DFT results

| formula | system | method | remark | Arrhenius desorption energy E_des of the gaseous product, T = 250 °C [eV] | log10 of the first-order rate constant for desorption of the gaseous product in s⁻¹ at 250 °C |
|---|---|---|---|---|---|
| model SiOCH: methylated a-SiO2, 2.8 Si-CH3 nm⁻², 1.4 OH nm⁻² | reaction O-H* + SiMe3(OMe) → O-SiMe3* + MeOH (SiMe3(OMe) = methoxytrimethylsilane), 1.45 nm² slab cell, gas phase at 10 Pa | transition-state theory on optB88-vdW//r2SCAN+rVV10 | not checked against measurements; one patch of a glass that a learned potential made; the slab may have a lower form | 0.42 | 11.9 |
| amorphous HfO2 with 6.7 OH/nm² | reaction O-H* + Hf(MeCp)2Me2 → O-Hf(MeCp)2Me* + CH4 (Hf(MeCp)2Me2 = dimethylbis(methylcyclopentadienyl)hafnium), 1.19 nm² slab cell, gas phase at 10 Pa | transition-state theory on rev-vdW-DF2//r2SCAN+rVV10 | not checked against measurements; one patch of a glass that a learned potential made | 0.12 | 11.8 |